First-principles data

Crystal & Space group & Case & Theory & Remark & Result \\
\hline
GeH$_{3}$Cl & Cmc2$_{1}$ & (001) plane strained biaxially by +2% & rVV10 & - & effective mass of electrons 0.52 m₀ \\
PtTe$_{2}$ & P2$_{1}$/c & - & r2SCAN+rVV10 & - & mean density of states in a window of roughly ±0.2 eV centred on E$_{F}$ 0.409 states/eV per atom; G$_{VRH}$ 24.47 GPa; E$_{Hill}$ 66.69 GPa; VRH Poisson's ratio 0.362 \\
PtCo$_{2}$ & Fd$\bar{3}$m & parallel spin configuration & DFT-LDA & - & mean density of states in a window of roughly ±0.2 eV centred on E$_{F}$ 1.431 states/eV per atom; spin polarization near E$_{F}$ -82.51 %; largest atomic spin magnetic moment 1.780 Bohr magnetons \\
GaAl$_{4}$As$_{4}$Sb & Imm2 & - & GGA-PBEsol & - & lowest ω$_{opt}$(Γ) (< 0 if imaginary) 50.99 cm⁻¹ \\
C4H5F3O3 & P-1 & at 6 GPa & N12-SX & - & calculated lowest direct bandgap 6.806 eV \\
LaLuP2 & R-3m & - & rMS-RPBEl & - & V/N 24 Å^3/atom \\
Sn$_{2}$TaZrO$_{6}$ & R3m & - & OFR2 & - & calculated energy band gap 0.0 eV \\
RbCrTe2O8 & P-3 & - & CHGNet 0.3.0 (machine-learned potential) & - & V/N 18 Å^3/atom \\
CdMg$_{4}$Se$_{2}$Te$_{3}$ & C2/m & P = 1.5 GPa & PET-OMat-S (machine-learned potential) & - & V/N 24 Å^3/atom \\
V3Cr4Si & Pmmm & - & MACE-MPA-0 (machine-learned potential) & - & lowest ω$_{opt}$(Γ) (< 0 if imaginary) 139.2 cm⁻¹ \\
AgCd$_{2}$InS$_{4}$ & I$\bar{4}$2m & - & HSE & - & formation energy from the elements -0.6 eV/atom \\
K2Li2TiSe4 & C222 & - & B3PW91 & - & calculated lowest direct bandgap 3.180 eV; optical transition energy (median) 6.975 eV \\
Cd$_{3}$MgS$_{2}$Se$_{2}$ & Cmmm & +0.5% [010] uniaxial strain & GGA-PBEsol & - & strain energy 0.134 meV/atom; uniaxial stress (tension positive) 0.526 GPa \\
NiB$_{2}$SiO$_{6}$ & R$\bar{3}$ & - & r²SCAN & - & lattice parameter along the a axis 4.481 Å; c 13.88 Å; density 4.219 g/cm³; mean nearest-neighbour (NN) spacing 1.490 Å \\
LiCdBN2 & I-4m2 & - & PET-OMAD-S (machine-learned potential) & - & lowest ω$_{opt}$(Γ) (< 0 if imaginary) 148.5 cm⁻¹ \\
Zr$_{4}$VC$_{3}$N$_{2}$ & R$\bar{3}$m & - & MS-B86bl & - & calculated energy band gap 0.0 eV \\
ZrTiWTe$_{6}$ & P312 & - & DFT-LDA & - & mean density of states in a window of roughly ±0.4 eV centred on E$_{F}$ 0.621 states/eV per atom \\
PbSrTi$_{2}$O$_{6}$ & P4/mmm & - & GGA-PBEsol & doubtful & harmonic mean of the directional hole effective masses 1.391 m₀ \\
Ni$_{5}$S & P$\bar{1}$ & lattice fixed to that of Pd$_{5}$S & HISS & doubtful: the cells may differ in a second way, such as a distortion that only some of them made, so their differences needn't come from the stated change & net spin moment 0.7 Bohr magnetons per atom \\
MnTe & P6$_{3}$/mmc & (0001) plane strained biaxially by -1% & DFT-LDA & - & net spin moment 0.0 Bohr magnetons per atom \\
V$_{8}$Ta & I4/mmm & - & MACE-MPA-0 (machine-learned potential) & - & V/N 14 Å^3/atom \\
V2ReS6 & Cm & - & r2SCAN+D3(BJ) & - & mean density of states in a window of roughly ±0.2 eV centred on E$_{F}$ 0.406 states/eV per atom; G$_{VRH}$ 40.22 GPa; E$_{Hill}$ 98.35 GPa; VRH Poisson's ratio 0.223 \\
Mn$_{2}$Co$_{3}$Ge & P$\bar{3}$m1 & P = 6 GPa & r²SCAN & - & incompressibility 239 GPa \\
ScLuZr$_{6}$ & P$\bar{6}$m2 & - & PET-OMat-S (machine-learned potential) & - & V/N 24 Å^3/atom \\